First-principles data

A metal with a share of the trapped electrons at interstitial H (charge -1; with two electrons trapped on metals) in amorphous mixed oxide of indium, gallium and zinc in the atomic proportions 3:1:1 was studied in DFT-r2SCAN (remark: such values missed their lab check; a learned potential made the glass; most sites may ionize in a larger cell; some sites include a lasting rearrangement of the glass; most sites are probably less stable than at charge +1), where its mean absolute ⁷¹Ga quadrupolar coupling constant C_Q over 5 sites where that atom is Ga equals 22.7 MHz, its absolute ⁷¹Ga C_Q (lowest of 5 sites where that metal is Ga) equals 11.9 MHz, its highest gallium-71 quadrupolar coupling magnitude C_Q across 5 sites where the atom is gallium equals 38.4 MHz and its 1σ dispersion of the absolute quadrupole coupling constant C_Q of gallium-71 over 5 sites occupied by gallium equals 11.0 MHz.
The metal atom (of those within 4 Å) whose 1s level changes most at interstitial H (charge +1) in a-In-Ga-O (cation ratio In:Ga = 1:2) was studied in DFT-r2SCAN (remark: such values missed their lab check; a learned potential made the glass; some sites include a lasting rearrangement of the glass), where its mean absolute ⁷¹Ga quadrupolar coupling constant C_Q over 7 sites where that atom is Ga equals 18.5 MHz, its absolute ⁷¹Ga C_Q (lowest of 7 sites where that metal is Ga) equals 6.8 MHz, its highest gallium-71 quadrupolar coupling magnitude C_Q across 7 sites where the atom is gallium equals 28.8 MHz and its 1σ dispersion of the absolute quadrupole coupling constant C_Q of gallium-71 over 7 sites occupied by gallium equals 8.0 MHz.
The metal atom (of those within 4 Å) whose 1s level changes most at an O vacancy (charge +2) in amorphous InGaZnO4 cooled from the melt at 3 K/ps was studied in HSE06 on r2SCAN geometries (remark: such values missed their lab check; a learned potential made the glass; some sites aren't minima in HSE06; some sites include a lasting rearrangement of the glass), where its mean absolute ⁷¹Ga quadrupolar coupling constant C_Q over 6 sites where that atom is Ga equals 37.4 MHz, its absolute ⁷¹Ga C_Q (lowest of 6 sites where that metal is Ga) equals 11.1 MHz, its highest gallium-71 quadrupolar coupling magnitude C_Q across 6 sites where the atom is gallium equals 68.4 MHz and its 1σ dispersion of the absolute quadrupole coupling constant C_Q of gallium-71 over 6 sites occupied by gallium equals 24.4 MHz.
Within HSE06 on r2SCAN geometries, a metal with a share of the trapped electrons at interstitial H (charge -1; with two electrons trapped on metals) in amorphous mixed oxide of indium, gallium and zinc in the atomic proportions 1:2:1 (remark: such values missed their lab check; a learned potential made the glass; some sites may ionize in a larger cell; most sites include a lasting rearrangement of the glass; most sites are probably less stable than at charge +1) is found to have a mean absolute ⁷¹Ga quadrupolar coupling constant C_Q over 8 sites where that atom is Ga of 17.4 MHz, an absolute ⁷¹Ga C_Q (lowest of 8 sites where that metal is Ga) of 8.4 MHz, a highest gallium-71 quadrupolar coupling magnitude C_Q across 8 sites where the atom is gallium of 27.6 MHz and a 1σ dispersion of the absolute quadrupole coupling constant C_Q of gallium-71 over 8 sites occupied by gallium of 7.1 MHz.
A metal with a share of the trapped electrons at an O vacancy (charge 0) in amorphous In-Ga-Zn oxide (In:Ga:Zn = 1:3:2) was studied in HSE06 on r2SCAN geometries (remark: such values missed their lab check; a learned potential made the glass), where its highest gallium-71 quadrupolar coupling magnitude C_Q across 23 sites where the atom is gallium equals 29.9 MHz and its 1σ dispersion of the absolute quadrupole coupling constant C_Q of gallium-71 over 23 sites occupied by gallium equals 6.7 MHz.
Within HSE06 on r2SCAN geometries, the nearest metal to an H on metal at interstitial H (charge -1) in a-Ga-Zn-O (cation ratio Ga:Zn = 2:1) (remark: such values missed their lab check; a learned potential made the glass; most sites include a lasting rearrangement of the glass; most sites probably have a lower form) is found to have a mean absolute ⁷¹Ga quadrupolar coupling constant C_Q over 4 sites where that atom is Ga of 15.8 MHz, an absolute ⁷¹Ga C_Q (lowest of 4 sites where that metal is Ga) of 10.1 MHz, a highest gallium-71 quadrupolar coupling magnitude C_Q across 4 sites where the atom is gallium of 27.6 MHz and a 1σ dispersion of the absolute quadrupole coupling constant C_Q of gallium-71 over 4 sites occupied by gallium of 8.0 MHz.
A metal with a share of the trapped electrons at an O vacancy (charge 0) in a-In-Ga-O (cation ratio In:Ga = 3:1) was studied in DFT-r2SCAN (remark: such values missed their lab check; a learned potential made the glass; some sites may ionize in a larger cell), where its mean absolute ⁷¹Ga quadrupolar coupling constant C_Q over 9 sites where that atom is Ga equals 16.1 MHz, its absolute ⁷¹Ga C_Q (lowest of 9 sites where that metal is Ga) equals 10.4 MHz, its highest gallium-71 quadrupolar coupling magnitude C_Q across 9 sites where the atom is gallium equals 21.6 MHz and its 1σ dispersion of the absolute quadrupole coupling constant C_Q of gallium-71 over 9 sites occupied by gallium equals 4.2 MHz.
Within LAK on r2SCAN geometries, the nearest metal to an H on metal at interstitial H (charge -1) in amorphous mixed oxide of indium, gallium and zinc in the atomic proportions 2:2:1 (remark: such values missed their lab check; a learned potential made the glass; some sites include a lasting rearrangement of the glass; most sites probably have a lower form) is found to have a highest gallium-71 quadrupolar coupling magnitude C_Q across 10 sites where the atom is gallium of 29.2 MHz, a 1σ dispersion of the absolute quadrupole coupling constant C_Q of gallium-71 over 10 sites occupied by gallium of 5.9 MHz, a size of the quadrupole coupling C_Q of ⁷¹Ga (mean over the 3 sites where it's bonded to 3 O and 1 H) of 19.6 MHz and a size of the quadrupole coupling C_Q of ⁷¹Ga (mean over the 6 sites where it's bonded to 4 O and 1 H) of 18.3 MHz.
Within HSE06 on r2SCAN geometries, a metal with a share of the trapped electrons at an O vacancy holding one H (charge -1; with two electrons trapped on metals) in amorphous mixed oxide of indium, gallium and zinc in the atomic proportions 2:3:1 (remark: such values missed their lab check; a learned potential made the glass; most sites may ionize in a larger cell; most sites are probably less stable than at charge +1) is found to have a mean absolute ⁷¹Ga quadrupolar coupling constant C_Q over 5 sites where that atom is Ga of 23.5 MHz, an absolute ⁷¹Ga C_Q (lowest of 5 sites where that metal is Ga) of 17.1 MHz, a highest gallium-71 quadrupolar coupling magnitude C_Q across 5 sites where the atom is gallium of 29.4 MHz and a 1σ dispersion of the absolute quadrupole coupling constant C_Q of gallium-71 over 5 sites occupied by gallium of 5.3 MHz.
Within LAK on r2SCAN geometries, a metal with a share of the trapped electrons at interstitial H (charge -1; with two electrons trapped on metals) in amorphous In-Ga oxide (In:Ga = 1:1) (remark: such values missed their lab check; a learned potential made the glass; some sites may ionize in a larger cell; most sites include a lasting rearrangement of the glass; most sites are probably less stable than at charge +1) is found to have a mean absolute ⁷¹Ga quadrupolar coupling constant C_Q over 6 sites where that atom is Ga of 20.1 MHz, an absolute ⁷¹Ga C_Q (lowest of 6 sites where that metal is Ga) of 11.2 MHz, a highest gallium-71 quadrupolar coupling magnitude C_Q across 6 sites where the atom is gallium of 31.1 MHz and a 1σ dispersion of the absolute quadrupole coupling constant C_Q of gallium-71 over 6 sites occupied by gallium of 7.6 MHz.
The nearest metal to an H on metal at interstitial H (charge -1) in a-Ga-Zn-O (cation ratio Ga:Zn = 5:1) was studied in HSE06 on r2SCAN geometries (remark: such values missed their lab check; a learned potential made the glass; some sites include a lasting rearrangement of the glass; most sites probably have a lower form), where its mean absolute ⁷¹Ga quadrupolar coupling constant C_Q over 7 sites where that atom is Ga equals 23.0 MHz, its absolute ⁷¹Ga C_Q (lowest of 7 sites where that metal is Ga) equals 10.3 MHz, its highest gallium-71 quadrupolar coupling magnitude C_Q across 7 sites where the atom is gallium equals 36.5 MHz, its 1σ dispersion of the absolute quadrupole coupling constant C_Q of gallium-71 over 7 sites occupied by gallium equals 9.7 MHz, its size of the quadrupole coupling C_Q of ⁷¹Ga (mean over the 3 sites where it's bonded to 3 O and 1 H) equals 18.5 MHz and its size of the quadrupole coupling C_Q of ⁷¹Ga (mean over the 3 sites where it's bonded to 4 O and 1 H) equals 25.0 MHz.
Within DFT-r2SCAN, the nearest metal to an H on metal at an O vacancy holding one H (charge +1) in a-In-Ga-O (cation ratio In:Ga = 1:5) (remark: such values missed their lab check; a learned potential made the glass; some sites include a lasting rearrangement of the glass) is found to have a mean absolute ⁷¹Ga quadrupolar coupling constant C_Q over 6 sites where that atom is Ga of 20.1 MHz, an absolute ⁷¹Ga C_Q (lowest of 6 sites where that metal is Ga) of 9.6 MHz, a highest gallium-71 quadrupolar coupling magnitude C_Q across 6 sites where the atom is gallium of 36.4 MHz, a 1σ dispersion of the absolute quadrupole coupling constant C_Q of gallium-71 over 6 sites occupied by gallium of 9.0 MHz, a size of the quadrupole coupling C_Q of ⁷¹Ga (mean over the 3 sites where it's bonded to 3 O and 1 H) of 25.8 MHz and a size of the quadrupole coupling C_Q of ⁷¹Ga (mean over the 3 sites where it's bonded to 4 O and 1 H) of 14.4 MHz.